DFT results

HISS run on V_O near the a-HfO2/1L-WSe2 interface, 2.0 Å from interface 1 in a-HfO2, coordinated by 3 Hf (remark: one site in one model; one charge is only metastable; the defect moves or rebonds away from this site; includes a wider rearrangement of the stack; a lower structure may be missing; the same calculation in HSE06 missed its lab check) finished: defect level (+2/+1) above the valence band edge of monolayer WSe2 = 2.15 eV, defect level (+2/0) above the valence band edge of monolayer WSe2 = 1.94 eV